Calculated properties

Task: estimate the r2SCAN with HSE06 band edges result for interstitial H in Ag3HfF7 (Cm) (remark: further charges may be stable).
Answer: transition level ε(+/-) measured down from the CBM 0.85 eV

Q: What does r2SCAN+rVV10 with HSE06 band edges give for the PbS(100) [Fm-3m]/IrAs3(100) [Im-3] interface (remark: this method missed its lab check)?
A: The conduction-band edge of the film above that of the substrate is -0.73 eV.

Task: estimate the DFT-HSE06 result for CaMn2AsO4 (C2, no. 5).
Answer: calculated min. direct gap 2.47 eV

Task: estimate the r2SCAN + SOC result for Ti2CoIr9 (P4/mmm).
Answer: m_orb(Co) for M ∥ c 0.082 μB and m_orb(Co) for M ∥ a 0.088 μB

Q: What does r2SCAN with HSE06 band edges give for Ca_i in CaZr(SO4)3 (R3c, no. 161) (remark: further charges may be stable)?
A: The transition level ε(+/0) measured from the VBM is 5.45 eV and the transition level ε(+/0) measured down from the CBM is 0.45 eV.

Task: estimate the r2SCAN+rVV10 with HSE06 band edges result for a NbB(111) [Cmcm] contact to FeSe2(010) [Pnnm] (remark: this method failed a lab check: a barrier's change between two metals on one substrate).
Answer: Schottky barrier to the conduction band 0.82 eV and Schottky barrier to the valence band 0.73 eV

Q: What does DD-RSH-CAM give for W_Ta in LaTa3O9 (C2/m, no. 12) (Wyck. 4i, x/a = 0.25, y/b = 0, z/c = 0.73) (remark: further charges may be stable)?
A: The transition level ε(0/-) measured down from the CBM is 0.49 eV.

Q: What does r2SCAN + SOC give for Y4C7 (P2_1/c, no. 14) (remark: The undoped crystal's own electrons and holes change the coefficient by 10 μV/K or more up to 10¹⁹ per cm³ at 900 K, and the second set's often at heavier doping and lower temperature too. Those values hang on the gap, and on giving electrons and holes the same relaxation time. r2SCAN usually makes a gap too narrow. HSE06 gives these bands a gap of 1.19 eV)?
A: The intrinsic thermopower at 600 K is 8 uV/K.